- ThCr2Si2-type BaRh2As2: DFT-PBEsol enthalpy of formation -0.84 eV per atom
- HgCd2S2Se in P3m1: DFT-HSE06 calculated electronic band gap 0.85 eV
- ordered PbSe0.5Te0.5 in R-3m: DFT (LDA) enthalpy of formation -0.44 eV per atom
- Nb6AlAu in Pm-3: DFT-PBEsol crystal density 9.440 g/cm^3, mean nearest-neighbour (NN) spacing 2.649 Å, unit-cell edge length a 5.161 Å, average distance d_avg from Au to the 12 nearest atoms 2.887 Å, average distance d_avg from Al to the 12 nearest atoms 2.883 Å
- ordered Cd0.75Hg0.25Te in P-43m: MACE-MPA-0 (machine-learned potential) atomic volume 36.9 Å^3/atom
- SnGe2S2O4 in P1: MACE-MPA-0+D3(BJ) (machine-learned potential) G_H 17.86 GPa, E_VRH 46.13 GPa, maximum phonon frequency at Γ (simulation cell) 786.1 cm-1, alloy formation enthalpy from the C2 parent compounds SnGe2O6 and SnGe2S6 20.98 meV/atom, Poisson's ratio (Voigt–Reuss–Hill average) 0.291, polycrystalline longitudinal sound velocity 3.841 km/s
- Si2GeN4 in P21/m: rVV10 (remark: doubtful: it includes the strain energy of another functional's geometry) enthalpy of formation -0.75 eV per atom
- PdCd3(111) surface in Pm-3m, slab thickness = 9.6 Å: DFT-PBEsol surface formation energy 0.79 J/m^2
- LGSe (LiGaSe2) in R3m: DFT-HSE06 calculated electronic band gap 0.82 eV; vs experiment: LiGaSe2 (Pna21): band gap = 3.65 eV (single crystal, 298 K)
- SiO2 in P6222: DFT-PBEsol (remark: doubtful: it includes the strain energy of another functional's geometry) enthalpy of formation -2.76 eV per atom; vs experiment: SiO2 (low-quartz, P3121): formation enthalpy = -910.6 kJ/mol, or -3.1461 eV/atom (298 K)
- rock-salt yttrium mononitride in Fm-3m: DFT-PBE polycrystalline longitudinal sound velocity 7.445 km/s, v_t (polycrystal) 4.572 km/s, Debye temperature derived from elastic moduli 612.5 K
- lanthanum tantalate (LaTaO4) in Cmc21, (010) surface, slab thickness = 14.7 Å: DFT-PBEsol electron affinity 3.06 eV